compound & space group & case & theory & remark & result \\
\hline
In₄Al₂P₅As & P3m1, #156 & -1.6% biaxial strain in the (0001) plane & r²SCAN & - & directionally averaged hole effective mass (harmonic mean) 0.276 m_0; strain-induced change in total energy 6.241 meV per atom; average in-plane normal stress (+ tensile, − compressive) -2.606 GPa \\
AlGaP2Te4Se4 & P1 & +0.5% uniaxial strain along [100] & HSE06 & doubtful & directionally averaged hole effective mass (harmonic mean) 0.526 m_0 \\
C₇H₃ClN₂O₂ & P1̄, #2 & at 6 GPa & HSE06+D3(BJ) & doubtful & directionally averaged hole effective mass (harmonic mean) 2.957 m_0 \\
KCO₂H & Cmcm, #63 & - & PBEsol & - & directionally averaged hole effective mass (harmonic mean) 2.276 m_0; median optical transition energy 11.89 eV \\
MgHfO3 & R-3 & - & PBEsol & doubtful & directionally averaged hole effective mass (harmonic mean) 2.082 m_0 \\
CaTiSeO₆ & P3̄1c, #163 & - & r²SCAN & - & directionally averaged hole effective mass (harmonic mean) 4.176 m_0; energy per atom referenced to the P312 atomic arrangement -3.224 meV per atom \\
ordered Cd₀.₂₅Hg₀.₂₅Zn₀.₅Se₀.₁₂₅S₀.₈₇₅ & Pm, #6 & - & PBEsol & - & directionally averaged hole effective mass (harmonic mean) 0.251 m_0 \\
CsGeTaS₅ & P1̄, #2 & at 1 GPa & r²SCAN & doubtful & directionally averaged hole effective mass (harmonic mean) 0.689 m_0 \\